Crystal; System; Functional; Result
Y,Gd-codoped polar orthorhombic (Pca2_1) ZrO₂ with Y on 3.12% and Gd on 3.12% of the cation sites and compensating vacancies on 1.56% of the O sites; stress-free, one quasi-random Zr30YGdO63 cell; r2SCAN+rVV10; "mean Z* of Y 4.02 e; mean Z* of Zr 5.34 e; mean Z* of Gd 4.03 e; mean Z* of O -2.67 e"
polar orthorhombic (Pca21) ZrO2 with Y on 6.25% of the cation sites and Mo on 3.12% of the cation sites; stress-free, one quasi-random Zr29Y2MoO64 cell; r2SCAN+rVV10; "mean Z* of Y 4.06 e; mean Z* of Zr 5.39 e; mean Z* of Mo 6.41 e; mean Z* of O -2.67 e"